Q: What does RPBE ΔSCF on r²SCAN+rVV10 geometries give for a surface Rh atom (bonded to H and 9 Rh; level with the adsorbate-free surface's top heavy atom; one of 4 alike) beside reacted H2S (split into S (on Rh) and 2 × H (on Rh)) on clean Rh(111) (at a coverage of 1.01/nm²) (remark: other products may be lower)?
A: The rhodium 3d5/2 electron binding energy below the Fermi level after calibration against a single experimental peak is 306.81 eV and the Rh 3d5/2 chemical shift referenced to the substrate's own Rh 3d5/2 line is -0.41 eV.